crystal & case & functional & remark & infrared intensity (per cell, field normal to the surface) [km/mol] \\
\hline
pristine Si(001)(2×1) & band of the umbrella of SiH3 bonded to Si (one mode per cell) at the reacting site after the step Si2H6(g) → Si2H5* + H* (at neighbouring atoms of two dimers in one row (bare Si and bare Ge)), 2.4 nm² cell & rev-vdW-DF2 & not checked against measurements; the product may have lower forms & 0.3 \\
a-SiO2 (4.1 OH/nm²) & band of the bend of OH bonded to Si (mixed with the Si-O stretch of OH bonded to Si; motion of the slab's own bonds; the lower in wavenumber of 2 such; one mode per cell) at the reacting site before the step O-H* + SiH2I2 → O-SiH2I* + HI, 1.5 nm² cell & rev-vdW-DF2 & not checked against measurements; one small patch, and a learned potential made the glass; less sure, as it couples to atoms that were held & 20 \\